At the r²SCAN level, an O atom (bonded to 2 Ga and 2 Zn; 3.82 Å from the defect) at an O vacancy holding one H (charge -1; as H on metal; the missing O was bonded to 4 Zn; nearest metals Zn at 1.7 Å, Zn at 2.0 Å, Zn at 2.3 Å, Zn at 2.7 Å and Zn at 3.3 Å) in amorphous Ga-Zn oxide (Ga:Zn = 1:2) (remark: not checked against measurements; a learned potential made the glass; it may ionize in a larger cell; metals trap two of the electrons, and in HSE06 such forms are almost never as stable as charge +1; includes a lasting rearrangement of the glass; without the cell's charged background, about 0.2 eV higher per unit of positive charge; with the core hole its sign may differ) shows an initial-state O 1s binding energy relative to the average for oxygen in the defect-free film of -0.04 eV and an initial-state O 1s core-level shift (CLS) from the same atom's binding energy in the pristine structure of -0.13 eV.